Computed values

At the vdW-DF2 level, a (101)-oriented surface of ordered Li₂S₀.₅Se₀.₅ (space group P4/mmm, no. 123) (16.7 Å thick) shows an E_vac − E_VBM of 4.87 eV. According to PBEsol, Cd3SnSe4 (space group P4/mmm) has an average DOS within approximately ±0.4 eV of the Fermi level of 0.172 states/eV per atom. At the HSE06 level, a neutral O vacancy (site 5 of 5) in Lu2Si2O7 (space group P21/m) (44-atom cell, from the pure elements) shows a formation energy of 6.02 eV. According to TM, Cu_Ga in Ba₃Ga₂Al₃ (space group P6₃/mmc, no. 194) (1/8 substitution) (remark: doubtful: it includes the strain energy of another functional's geometry) has an energy of substitution of 1.15 eV. At the SevenNet-l3i5 (machine-learned potential) level, Ge_Bi in Cs₄Au₂AsBi (space group Amm2, no. 38) (1/4 substitution) shows an energy of substitution of 1.01 eV. At the PBEsol level, a (101̄0)-oriented surface of Sc₃Ru₃Ge₂Si (space group P6̄2m, no. 189) (12.0 Å thick) shows a WF of 4.02 eV. According to PBEsol, a (010)-oriented surface of ordered AlAs₀.₅Sb₀.₅ (space group Pmc2₁, no. 26) (7.2 Å thick) has an E_vac − E_VBM of 4.78 eV. At the optB88-vdW level, Sr₂Ca₆Ir (space group Fm3̄m, no. 225) (remark: doubtful: it includes the strain energy of another functional's geometry) shows a formation energy of -0.16 eV per atom. According to HSEsol, a (112̄0)-oriented surface of PtPd₃ (space group P6̄m2, no. 187) (4.1 Å thick) has a WF of 4.69 eV. According to LDA, Ca₂ZrO₄ (space group Pbam, no. 55) has a CBM effective mass of 0.89 m_e. According to PET-OMat-S (machine-learned potential), Zr₂Ti₃Ni₂ (space group C2/m, no. 12) has a VRH shear modulus G of 23.88 GPa, an E_Hill of 66.97 GPa, a ν (Hill average) of 0.403, a longitudinal sound speed in the polycrystalline material of 4.887 km s⁻¹, a transverse acoustic velocity v_T in polycrystalline form of 1.974 km s⁻¹ and a Debye characteristic temperature from elastic data of 258.0 K. According to r2SCAN, Cd_Ag in MoPd₉Ag₂ (space group P4/mmm, no. 123) (1/4 substitution) has a unit cell dimension a of 3.933 Å, a c-axis lattice parameter of 11.90 Å, an average distance from the impurity site to the 12 nearest atoms of 2.822 Å and a relative change in volume per atom of 0.442 %.